crystal; symmetry; system; functional; remark; result
orthorhombic K2Zn2ThSe3S2; #63; -; HSE06 hybrid DFT; -; calculated band gap 2.2 eV
rhombohedral bismuth telluride Bi8Te3; #166; -; r2SCAN+D4; -; "density 8.75 g/cm³; energy above competing phases 6 meV/atom; states at Fermi level 0.05 per eV per atom"
orthorhombic La2Te2S; #36; -; r2SCAN+rVV10; -; formation energy -2.1 eV/atom
monoclinic aluminum niobium oxide AlNbO3(10-2) surface; #4; -; r2SCAN meta-GGA; perhaps lowered by a distortion; surface energy 1.8 J/m2
rhombohedral thallium(I) hexafluorophosphate (TlPF6); #148; -; r2SCAN+rVV10; -; bulk modulus 27 GPa
olivine-type calcium thiosilicate; -; -; r2SCAN+rVV10; -; "shear modulus 21 GPa; Young's modulus 55 GPa"
CaLu2O4; Pnma; site: Lu; r2SCAN+U ΔSCF, scaled to measurement; -; estimated energy of Ce³⁺'s lowest 4f-5d absorption 2.46 eV
tetragonal Tl3Ga3SiSe8; #112; -; r2SCAN+rVV10; -; volume 27 Å³/atom
tetragonal cobalt nickel telluride Co12Ni9Te4; #99; -; r2SCAN meta-GGA; the magnetic order is undecided; "largest atomic moment 2.07 μB; magnetisation 0.93 T; size of the spin polarisation at Fermi level 29 %; lead of parallel spins over the best other order 1 meV per magnetic atom"
hexagonal Ba4Sr3IClF12; #174; -; r2SCAN meta-GGA; -; electronic permittivity by r2SCAN 2.65
cubic LiGdCu8Sb6F48; #225; -; r2SCAN meta-GGA; -; "density 3.66 g/cm³; energy above competing phases 88 meV/atom; cohesive energy 3.77 eV/atom"
triclinic Cs2BiGaGeSe3; #2; -; DFT (PBEsol); -; "shear modulus 5 GPa; Young's modulus 14 GPa"